Calculated properties

OH-covered amorphous SiO2 (4.1 nm⁻²), etch step (*O)3Si(OH) + HF(g) + H2O(g) → (*O)2SiF(OH) + *OH + H2O(g) (HF breaking the Si-O back bond, with H2O as the proton's relay), at a site where one Si atom starts bonded to O at 1.59, O at 1.61, O at 1.64, O at 1.65 Å, 1.45 nm² cell; RPBE//r2SCAN+rVV10 (remark: not checked against measurements; one patch of a glass that a learned potential made; one site of one small amorphous model; the surface is metastable, as it has a lower form); ΔE_co-ads of the two molecules prior to reaction (negative means binding): -0.85 eV; energy of the separated products relative to the separated reactants: -1.06 eV; overall reaction energy at the most favorable site found, separated reactants to separated products: -1.25 eV; reaction energy before product desorption, relative to the separated reactants: -1.39 eV
non-crystalline Si3N4 with surface concentrations [NH2] = 4.3 nm⁻² and [NH] = 4.3 nm⁻², etch step (*N)3Si(NH2) + HF(g) + H2O(g) → (*N)2SiF(NH2) + *NH + H2O(g) (HF breaking the Si-N back bond, with H2O as the proton's relay), at the Si that starts bonded to N at 1.72, N at 1.75, N at 1.77 and N at 1.77 Å, whose 1.77 Å bond breaks, 1.16 nm² cell; HSE06-D3(BJ)//r2SCAN+rVV10 with a CCSD(T) cluster correction (remark: not checked against measurements; one patch of a glass that a learned potential made; one site of one small amorphous model; the surface is metastable, as it has a lower form); pre-reaction coadsorption energy of the two molecules (negative values indicate binding): -1.15 eV
(2×1)-reconstructed Si(100) surface with each dimer atom capped by a single F, etch step (*Si)2(*SiF)SiF + H2O(g) + H2O(g) → (*Si)2(*SiF)Si(OH) + HF(g) + H2O(g) (H2O replacing F, with a second H2O as the proton's relay), 1.18 nm² cell; RPBE//r2SCAN+rVV10 (remark: not checked against measurements); pre-reaction coadsorption energy of the two molecules (negative values indicate binding): -0.12 eV; E_rxn (non-interacting products minus non-interacting reactants): 0.34 eV; energy of the adsorbed products relative to the separated reactants: 0.12 eV; desorption energy E_des of both gas-phase products: 0.21 eV